compound & case & functional & remark & thermochemical threshold energy at 0 K [eV] \\
\hline
the gas-phase dissociative electron attachment e⁻ + CH2FCF2 → CF2⁻ + CH2F & parent molecule: 1,1,2-trifluoroethyl radical & PBE0-D3(BJ)//ωB97X-D3(BJ) & not checked against measurements & 2.30 \\
the gas-phase dissociative electron attachment e⁻ + CHF2CHF2 → CHF2CHF + F⁻ & parent molecule: 1,1,2,2-tetrafluoroethane & ωB97M-V//ωB97X-D3(BJ) & not checked against measurements & 1.76 \\
gas-phase dissociative ionization e⁻ + SiF3(dmp) → SiF3⁺ + dmp + 2 e⁻ & dmp: 3-dimethylaminopropyl & r2SCAN-D4//ωB97X-D3(BJ) & not checked against measurements & 13.32 \\
the gas-phase dissociative ionization e⁻ + CuCl(N2) → Cu(N2)⁺ + Cl + 2 e⁻ & - & r2SCAN-D4//ωB97X-D3(BJ) & not checked against measurements & 12.13 \\
dissociative ionization of gaseous SnCl$_3$Br into SnCl$_2$Br + Cl⁺ + 2 e⁻ by electron impact & - & B2GP-PLYP-D3(BJ)//ωB97X-D3(BJ) & not checked against measurements & 16.35 \\
the gas-phase dissociative electron attachment e⁻ + n-C3F7 → C3F6⁻ + F & parent molecule: heptafluoropropyl radical & B2GP-PLYP-D3(BJ)//ωB97X-D3(BJ) & not checked against measurements & 2.21 \\
gas-phase dissociative ionization e⁻ + SiMe(NCO) → SiMe⁺ + NCO + 2 e⁻ & - & B2GP-PLYP-D3(BJ)//ωB97X-D3(BJ) & not checked against measurements & 11.86 \\
gas-phase negative ion formation via e⁻ + AsBr₃ → AsBr₂ + Br⁻ & - & ωB97M-V//ωB97X-D3(BJ) & not checked against measurements & -0.79 \\
gas-phase dissociative electron attachment e⁻ + SeH(SiMe3) → SeH⁻ + SiMe3 & - & r2SCAN-D4//ωB97X-D3(BJ) & not checked against measurements & 1.30 \\
gas-phase dissociative electron attachment e⁻ + nBuNH2 → CH3CH2CH2CH2NH⁻ + H & parent molecule: butylamine & PBE0-D3(BJ)//ωB97X-D3(BJ) & not checked against measurements & 3.57 \\
neutral loss of CF$_3$ on electron ionization of gaseous Sb(CF$_3$)Cl$_2$ (products: SbCl$_2$⁺ + CF$_3$ + 2 e⁻) & - & ωB97M-V//ωB97X-D3(BJ) & not checked against measurements & 10.64 \\
dissociative electron capture by gaseous NbFCl$_3$ to give NbFCl$_2$ + Cl⁻ & - & ωB97M-V//ωB97X-D3(BJ) & not checked against measurements & 0.41 \\
the gas-phase dissociative ionization e⁻ + AsOCl → AsCl⁺ + O + 2 e⁻ & - & ωB97M-V//ωB97X-D3(BJ) & not checked against measurements & 13.99 \\
the gas-phase dissociative ionization e⁻ + YH(OMe)2 → YH(OMe) + OCH3⁺ (rearranged) + 2 e⁻ & - & CCSD(T)//ωB97X-D3(BJ) & not checked against measurements & 12.18 \\
the gas-phase dissociative electron attachment e⁻ + Ru(allyl)I → Ru(allyl)⁻ + I & - & r2SCAN-D4//ωB97X-D3(BJ) & not checked against measurements; a ground state's spin is unsure; lacks the spin-orbit correction & 2.99 \\
the gas-phase dissociative electron attachment e⁻ + InCl2(Me-amd) → InCl(Me-amd)⁻ + Cl & Me-amd: N,N'-dimethylacetamidinato & r2SCAN-D4//ωB97X-D3(BJ) & not checked against measurements & 1.83 \\
reaction InF(NH$_2$)$_2$(g) + e⁻ → In(NH$_2$)$_2$⁻(g) + F(g) & - & B2GP-PLYP-D3(BJ)//ωB97X-D3(BJ) & not checked against measurements & 3.03 \\
the gas-phase dissociative electron attachment e⁻ + SnF2(OH)2 → SnF(OH)2⁻ + F & - & r2SCAN-D4//ωB97X-D3(BJ) & not checked against measurements & 1.44 \\
the gas-phase dissociative ionization e⁻ + SnH3Br → SnH2Br⁺ + H + 2 e⁻ & - & PBE0-D3(BJ)//ωB97X-D3(BJ) & not checked against measurements & 10.73 \\
ionizing electron–AlCl₃(C₂H₄) collision in the gas phase that yields the AlCl₃ cation, a neutral C₂H₄ fragment and 2 free electrons & - & r2SCAN-D4//ωB97X-D3(BJ) & not checked against measurements & 11.70 \\
gas-phase dissociative ionization e⁻ + SiMe2(NHMe) → SiMe(NHMe)⁺ + CH3 + 2 e⁻ & - & ωB97M-V//ωB97X-D3(BJ) & not checked against measurements & 9.68 \\
gas-phase dissociative electron attachment e⁻ + Ge(tBu)Cl3 → GeCl3 + tBu⁻ & - & PBE0-D3(BJ)//ωB97X-D3(BJ) & not checked against measurements & 3.19 \\
the gas-phase dissociative ionization e⁻ + BaS → Ba⁺ + S + 2 e⁻ & - & r2SCAN-D4//ωB97X-D3(BJ) & not checked against measurements & 9.91 \\
reaction SiCl$_2$(NH$_2$)$_2$(g) + e⁻ → SiCl(NH$_2$)$_2$⁺(g) + Cl(g) + 2e⁻ & - & ωB97M-V//ωB97X-D3(BJ) & not checked against measurements & 11.09 \\